DFT results

r2SCAN+rVV10 predicts that a free-standing (110) film of 5 cation layers cut from polar orthorhombic (Pca21) HfO2 (polar axis c, bare) (remark: not checked against measurements) has a polar displacement at the film center normalized to the bulk value (along the bulk polar direction) of 99 %, a size of the in-plane polar shift between the cation and anion sublattices in the middle of the film of 0.284 angstrom and a mid-film cation–anion polar displacement (out-of-plane magnitude) of 0.004 angstrom.